First-principles data

| Compound | Case | Functional | Remark | Result |
|---|---|---|---|---|
| clean Ru(0001) surface | reaction Cu(hfac)2 → C10HCuF12O4* + H* (by C-H scission; Cu(hfac)2 = bis(hexafluoroacetylacetonato)copper), A = 1.57 nm² per cell | r2SCAN+rVV10 | this method missed its lab check on barriers | transition-state energy (relative to the separated reactants) -3.97 eV |
| bare W(110) | reaction MoCl5 → MoCl4* + Cl* at a full inhibitor layer of benzoic acid (bound by PhCOOH → C7H5O2* + ½ H2; 2.0 per nm²), less one molecule per cell,, 1.48 nm² cell | r2SCAN+rVV10 | not checked against measurements; from a constrained structure, not a true saddle | transition-state energy (relative to the separated reactants) -7.04 eV; shift of the transition-state energy by the inhibitor (inhibited less uninhibited surface, each at its best site) -0.28 eV |
| bare TiN(100) | reaction [C8H18O3P]* + Ru(tmm)(CO)3 → [C8H18O3P]Ru(tmm)(CO)2* + CO (Ru(tmm)(CO)3 = tricarbonyl(trimethylenemethane)ruthenium) at a full inhibitor layer of octylphosphonic acid (bound by OctPO3H2 → PC8H18O3* + ½ H2; 5.0 per nm²), less one molecule per cell,, 1.78 nm² cell | rev-vdW-DF2//r2SCAN+rVV10 | not checked against measurements; from a constrained structure, not a true saddle | transition-state energy (relative to the separated reactants) 3.64 eV |
| amorphous HfO2 with 6.7 OH per nm² | reaction C4H11O3Si* + H* → Si(nBu)(OH)3 at a full inhibitor layer of butyltrihydroxysilane (bound by Si(nBu)(OH)3 + OH* → SiC4H11O3* + H2O; 4.2 per nm²), 1.19 nm² cell | rev-vdW-DF2//r2SCAN+rVV10 | r2SCAN+rVV10 missed its lab check on layers' densities and losses; one patch of a glass that a learned potential made; the reference surface relaxed to a lower form | activation barrier 0.77 eV; reaction energy (to the adsorbed products) 0.21 eV; reaction energy (to the separated products) 2.13 eV; desorption energy of the gaseous product 1.92 eV |
| bare Cu(111) | reaction HfCp(NMe2)3 → Hf(C5H5)(NMe2)2* + NMe2* (HfCp(NMe2)3 = (cyclopentadienyl)tris(dimethylamido)hafnium) at a full inhibitor layer of (dimethylamino)dimethyl(octyl)silane (bound by SiMe2(nOct)(NMe2) → SiC12H28N* + ½ H2; 1.3 per nm²), 1.48 nm² cell, gas at 10 Pa | transition-state theory on r2SCAN+rVV10 | not checked against measurements; an unconfirmed saddle; the product can fall back, so it assumes a further step that takes 1 s; with estimated vibrations | log10 of the net rate per site in s⁻¹, ignoring competing reactions (150 °C) -36.7; log10 of the net rate per site in s⁻¹, ignoring competing reactions (250 °C) -33.0; log10 of the net rate per site in s⁻¹, ignoring competing reactions (350 °C) -30.4 |
| methyl-modified amorphous SiO$_2$ (SiOCH surrogate, 2.8 Si-CH$_3$ and 1.4 OH groups/nm²) with O-H* converted to O-WCl$_4$* by WCl$_5$ through HCl elimination | H2 adsorbed, A = 1.45 nm² per cell | transition-state theory on rev-vdW-DF2//r2SCAN+rVV10 | not checked against measurements; one patch of a glass that a learned potential made; the reference surface relaxed to a lower form; the slab may have a lower form | log10 of the rate constant of molecular desorption in s⁻¹ (150 °C) 12.2; log10 of the rate constant of molecular desorption in s⁻¹ (250 °C) 12.1; log10 of the rate constant of molecular desorption in s⁻¹ (350 °C) 12.0; log10 of the rate constant of molecular desorption in s⁻¹ (450 °C) 11.9 |
| hydroxylated monoclinic ZrO2(-111), with 4.5 bridging OH per nm², carrying the product of Mo(PhEt)2 → Mo(PhEt)* + PhEt | reaction Mo(PhEt)* + H2 → Mo(H2)* + PhEt (with the co-reactant's H-H bond parted), A = 1.33 nm² per cell | HSE06-D3(BJ)//r2SCAN+rVV10 | not checked against measurements; a lower path may exist; a spin crossing wasn't calculated; the precursor's own reaction is doubtful; the products lie above the transition state; the saddle covers only an earlier part of the step | transition-state energy (relative to the separated reactants) 0.01 eV |
| NH$_2$/NH-terminated amorphous Si$_3$N$_4$ (4.3 NH$_2$/nm², 4.3 NH/nm²) | HfCl4 adsorbed on a full inhibitor layer of octylphosphonic acid (bound by OctPO3H2 + NH2* → PC8H18O3* + NH3; 4.3 per nm²), A = 1.16 nm² per cell | transition-state theory on r2SCAN+rVV10 | not checked against measurements; one patch of a glass that a learned potential made; the slab has a lower form; with estimated vibrations | log10 of the rate constant of molecular desorption in s⁻¹ (150 °C) 12.6 |
| Mo(110), with half a layer of O in threefold hollows (2×1) | (cyclopentadienyl)tris(dimethylamido)hafnium adsorbed, 1.12 nm² cell | transition-state theory on rev-vdW-DF2//r2SCAN+rVV10 | not checked against measurements; crowded by its periodic images | Arrhenius activation energy of molecular desorption (250 °C) 1.29 eV; log10 of the rate constant of molecular desorption in s⁻¹ (150 °C) 7.6; log10 of the rate constant of molecular desorption in s⁻¹ (250 °C) 10.5; log10 of the rate constant of molecular desorption in s⁻¹ (350 °C) 12.5 |